Be-doped layered hexagonal ZnO (8.33% of cation sites, layers held flat), on a wurtzite-phase (0001) template at 0% epitaxial strain, single quasirandom Zn44Be4O48 supercell | HSE06 on r2SCAN+rVV10 geometries (remark: not checked against measurements) | energy difference from the wurtzite film, E − E_film(wurtzite) 264.2 meV per formula unit
AlN:Mg,Hf (16.7 and 16.7 cat%, respectively), layered hexagonal structure with the layers fixed flat, on a wurtzite-phase (0001) template at -1% epitaxial strain, single quasirandom Al32Mg8Hf8N48 supercell | LDA (remark: not checked against measurements) | energy difference from the wurtzite film, E − E_film(wurtzite) 291.3 meV per formula unit
GaN:Mg,Hf (8.33 and 8.33 cat%, respectively), layered hexagonal structure with the layers fixed flat, on a wurtzite-phase (0001) template at -2% epitaxial strain, single quasirandom Ga40Mg4Hf4N48 supercell | PBEsol (remark: not checked against measurements) | energy difference from the wurtzite film, E − E_film(wurtzite) 523.7 meV per formula unit
layered hexagonal (held flat) AlN with Mg on 8.33% of the cation sites and Zr on 8.33% of the cation sites, clamped to the wurtzite phase's (0001) plane at 0% biaxial strain, one quasi-random Al40Mg4Zr4N48 cell | HSE06 on r2SCAN+rVV10 geometries (remark: not checked against measurements) | energy difference from the wurtzite film, E − E_film(wurtzite) 317.5 meV per formula unit
GaN:Mg,Ti (8.33 and 8.33 cat%, respectively), layered hexagonal structure with the layers fixed flat, on a wurtzite-phase (0001) template at +2% epitaxial strain, single quasirandom Ga40Mg4Ti4N48 supercell | PBEsol (remark: not checked against measurements) | energy difference from the wurtzite film, E − E_film(wurtzite) 335.8 meV per formula unit